DFT results

1. orthorhombic GdLu3O6 (Ibca): r²SCAN shear modulus μ 70 GPa, Young's modulus (Y) 182 GPa
2. monoclinic ordered MnFe2Ge0.75Si0.25 (C2/m): r²SCAN shear modulus μ 105 GPa, Young's modulus (Y) 256 GPa
3. RaSi4O9 (P321): r²SCAN shear modulus μ 75 GPa, Young's modulus (Y) 186 GPa
4. NiAs-type cobalt monoarsenide: r2SCAN+rVV10 shear modulus μ 87 GPa, Young's modulus (Y) 221 GPa
5. Ca2Pd2Ge (Fdd2): r²SCAN shear modulus μ 26 GPa, Young's modulus (Y) 69 GPa
6. tetragonal Mn7AuN2 (P4/mmm): r²SCAN shear modulus μ 93 GPa, Young's modulus (Y) 228 GPa
7. cubic V2WRe (Fm-3m): r²SCAN shear modulus μ 122 GPa, Young's modulus (Y) 320 GPa
8. Hf3BN2 (Cmcm): PBEsol shear modulus μ 157 GPa, Young's modulus (Y) 390 GPa
9. Mg4CdFe3P16O48 (P-1): r2SCAN+U shear modulus μ 41 GPa, Young's modulus (Y) 102 GPa
10. tetragonal barium dioxide: r²SCAN shear modulus μ 40 GPa, Young's modulus (Y) 102 GPa
11. tetragonal FeAl2O4 (ferrous aluminate) (I41/amd): r²SCAN shear modulus μ 83 GPa, Young's modulus (Y) 221 GPa [observed: FeAl2O4 (hercynite, spinel, Fd-3m): shear modulus = 84.5 GPa (single crystal, 298 K)]
12. antifluorite sodium monoxide: r²SCAN shear modulus μ 35 GPa, Young's modulus (Y) 85 GPa